{"formula": "GaSb (space group F-43m) doped with 5.5×10²⁰ cm⁻³ Sn occupying 3.12% of the Ga sublattice", "case": "periodic array of neutral dopants, at the undoped r2SCAN+rVV10 lattice, no spin-orbit coupling", "xc": "r2SCAN", "remark": "not checked against measurements; the sampled k-points may miss some valleys", "EF − E_CBM [eV]": 0.514}
{"formula": "tantalum-doped anatase TiO2 (I41/amd), 6.25% Ti-site substitution, 1.8×10²¹ cm⁻³", "case": "periodic array of neutral dopants, at the undoped r2SCAN lattice, no spin-orbit coupling", "xc": "r2SCAN", "remark": "not checked against measurements", "electron Fermi energy (EF − Ec) with the donors replaced by host atoms and their electrons compensated by jellium [eV]": 0.450}
{"formula": "Nb-substituted ZnO (P63mc, Zn-site dopant fraction 1.39%, dopant density 5.9×10²⁰ cm⁻³)", "case": "periodic array of neutral dopants, at the undoped r2SCAN lattice, site symmetry m, no spin-orbit coupling", "xc": "LAK on r²SCAN geometries", "remark": "not checked against measurements; another form is close in energy, and other methods may prefer it", "EF − E_CBM [eV]": 1.164}
{"formula": "InN (P63mc) at a doping level of 2.0×10²¹ cm⁻³ (6.25% substitution of N by Te)", "case": "periodic array of neutral dopants, at the undoped r2SCAN lattice, no spin-orbit coupling", "xc": "HSE06 on r²SCAN geometries", "remark": "not checked against measurements", "electron Fermi energy (EF − Ec) with the donors replaced by host atoms and their electrons compensated by jellium [eV]": 2.175}
{"formula": "Te-doped GaAlAs2 (P-4m2, 3.12% of As sites substituted, 6.8×10²⁰ cm⁻³)", "case": "ordered alloy, periodic array of neutral dopants, at the undoped r2SCAN lattice, no spin-orbit coupling", "xc": "HSE06 on r²SCAN geometries", "remark": "not checked against measurements; the sampled k-points may miss some valleys", "EF − E_CBM [eV]": 0.381}
{"formula": "CdTe (space group F-43m) doped with 9.0×10²⁰ cm⁻³ Cl occupying 6.25% of the Te sublattice", "case": "periodic array of neutral dopants, at the undoped r2SCAN+rVV10 lattice, no spin-orbit coupling", "xc": "HSE06 on r²SCAN geometries", "remark": "not checked against measurements; the Fermi level is uncertain; the sampled k-points may miss some valleys", "EF − E_CBM [eV]": 1.169}
{"formula": "Tl-doped InGaZnO4 (R3m, 6.25% of Zn sites, 7.7×10²⁰ cm⁻³)", "case": "crystal with Ga and Zn in separate layers, periodic array of neutral dopants, at the undoped r2SCAN lattice, no spin-orbit coupling", "xc": "r2SCAN", "remark": "not checked against measurements", "electron Fermi energy (EF − Ec) with the donors replaced by host atoms and their electrons compensated by jellium [eV]": 1.003}
{"formula": "Bi-doped Si3Ge (P-4m2, 0.521% of Si sites substituted, 1.9×10²⁰ cm⁻³)", "case": "ordered alloy, periodic array of neutral dopants, site beside 2 Si and 2 Ge, at the undoped r2SCAN lattice, site symmetry mm2, no spin-orbit coupling", "xc": "TASK on r²SCAN geometries", "remark": "not checked against measurements; another form is close in energy, and other methods may prefer it", "rigid-band Fermi level above the CBM of the pristine host at the same electron density [eV]": 0.267, "D(EF) for rigid bands of the pure host at matched electron density [per eV per cm³]": 1.8e+21}